Calculated properties

| formula | space group | theory | remark | result |
|---|---|---|---|---|
| monoclinic MgHg₂Zn₃O₆ | C2, monoclinic | MACE-MPA-0+D3(BJ) (machine-learned potential) | - | aggregate shear-wave velocity VS 1.874 km/s; Debye temperature from elastic constants 263.0 K |
| orthorhombic PtPdGeSi | Pmn2₁, orthorhombic | MACE-MPA-0 (machine-learned potential) | without LO-TO splitting | highest Γ-point phonon frequency 340 cm⁻¹ |